Calculations on MnNiF4 (manganese nickel fluoride) (space group Cmmm) (+1% isotropic strain within the (001) plane) with DFT-PBEsol yield a m_e* of 2.43 mₑ.
Calculations on GeTiO4 (space group P312) (-0.5% isotropic strain within the (0001) plane) with AM05 yield a m_e* of 1.67 mₑ.
Calculations on Ga5Al3Se8 (space group P3m1) with PBE+D3 yield a m_e* of 0.48 mₑ.
With PBEsol+D3(BJ), we obtain for Al2SeS (space group P-6m2) (+4.5% biaxial strain in the (0001) plane) (remark: doubtful) a m_e* of 0.59 mₑ.
Calculations on ordered W0.5Mo0.5Se2 (space group P-6m2) ((0001) plane strained biaxially by +1.6%, remaining dimensions unchanged) with GFN1-xTB (tight binding) yield a m_e* of 0.96 mₑ.
Calculations on ordered Cd0.2Zn0.8S (space group P3m1) (+2% isotropic strain within the (0001) plane) with DFT-PBE yield a m_e* of 0.18 mₑ.
Calculations on AgAlO2 (space group P63/mmc) (+1.5% biaxial strain in the (0001) plane, other dimensions held) with PBEsol+D3(BJ) yield a m_e* of 0.49 mₑ.
Calculations on a sheet of GeS (-1.2% biaxial strain in its plane) with revPBE (remark: doubtful) yield a m_e* of 0.46 mₑ.
With DFT-PBEsol, we obtain for KLiNb2O6 (potassium lithium niobium oxide) (space group R3m) a m_e* of 1.84 mₑ.
With DFT (LDA), we obtain for AlGaO3 (aluminum gallium oxide) (space group R3c) a m_e* of 0.33 mₑ.
With DFT-r2SCAN, we obtain for Pb2TiZrO6 (lead titanium zirconium oxide) (space group Fm-3m) (remark: doubtful) a m_e* of 0.79 mₑ.
With DFT-PBEsol, we obtain for SiO2 (space group Fddd) (-0.5% biaxial strain in the (001) plane) a m_e* of 0.52 mₑ. Experiment gives SiO2 (amorphous) an electron mass of 0.5 m_e (film, tunnelling effective mass, thermally grown thin oxide, Fowler-Nordheim tunnelling).
With PBE+D3(BJ), we obtain for AlSbO4 (space group P3221) a m_e* of 0.48 mₑ.
Calculations on weberite-type TaY3O7 (space group C2221) (-1.5% isotropic strain within the (001) plane) with DFT-PBEsol (remark: doubtful) yield a m_e* of 1.10 mₑ.
With DFT-PBEsol, we obtain for BaSnHf2O6 (barium tin hafnium oxide) (space group P4/mmm) (pressure: 10 GPa) (remark: doubtful) a m_e* of 0.82 mₑ.
Calculations on NbW2ReS8 (niobium tungsten rhenium sulfide) (space group Pmm2) (+1.6% strain along [001], no Poisson relaxation) with GFN1-xTB (tight binding) (remark: doubtful: it relaxed to a cell whose proportions differ from the given one's by over 8%) yield a m_e* of 1.95 mₑ.
With RPBE+U, we obtain for delafossite TaCuN2 (space group R-3m) (+0.8% isotropic strain within the (10-10) plane) (remark: doubtful) a m_e* of 0.43 mₑ.
Calculations on ordered Hf0.5Ti0.5O2 (space group Pc) ([100] axis strained uniaxially by -1%) with DFT-PBE (remark: doubtful: the differences between the cells may be largely numerical noise or rounding) yield a m_e* of 2.04 mₑ.
Calculations on SnGe2Si3N8 (space group C2) with DFT-r2SCAN yield a m_e* of 0.32 mₑ.
Calculations on Sn5ZnO6 (space group Pmm2) (+1% uniaxial strain along [010]) with PBE+D3(BJ) (remark: doubtful: the gap is so narrow that the bands may be inverted) yield a m_e* of 0.43 mₑ.
Calculations on GaBNP (space group P-6m2) (+1% isotropic strain within the (0001) plane) with PBE+D3(BJ) yield a m_e* of 0.23 mₑ.
With DFT-PBEsol, we obtain for Tl2SnSe3 (thallium tin selenide) (space group P-1) a m_e* of 0.26 mₑ.
Calculations on ordered Ga0.75Al0.25P (space group Amm2) (pressure: 4.5 GPa) with PBE+D3 (remark: doubtful) yield a m_e* of 0.40 mₑ.
With PW91+U, we obtain for TiZrLi4Si2O10 (space group P4mm) (+2.4% isotropic strain within the (001) plane) a m_e* of 2.11 mₑ.